Simulation summary

At the r²SCAN+rVV10 level, a single Rh adatom on clean MgO(100) shows a d_min(adatom–O) at the saddle point of the lowest-energy hopping path of 2.34 Å, an elevation above the unadsorbed surface's outermost atom at the activated state of the easiest hop of 1.87 Å, an atoms-in-molecules (AIM) charge at the saddle point of the minimum-barrier hop of -0.21 e and an absolute value of the Hirshfeld-projected spin moment on the adatom, easiest-hop TS of 1.00 μB.
At the r²SCAN+rVV10 level, one Cu adatom on O/TiN(111) (θ_O = 1 ML, O on the sites of the next N layer) (remark: an idealized termination) shows a d_min(adatom–O) at the lowest-energy adsorption site of 2.02 Å, an adatom height at the lowest-energy site, relative to the outermost atom of the clean surface of 1.14 Å, a Bader charge in the ground-state adsorption site of 0.80 e and a size of the adatom's Hirshfeld spin moment at its lowest-energy binding site of 0.00 μB.